DFT results

| compound | space group | method | result |
|---|---|---|---|
| intermetallic VRh | Cmmm, #65 | r²SCAN | ρ$_{calc}$ 9.50 g/cm3; energy relative to competing phases -43 meV atom⁻¹; E$_{coh}$ 5.48 eV/atom; D(E$_F$) 0.45 per eV per atom |
| dysprosium aluminum garnet (Al$_5$Dy$_3$O$_{12}$) | - | HSE06+D3 | atomic volume 10.5 Å³/atom |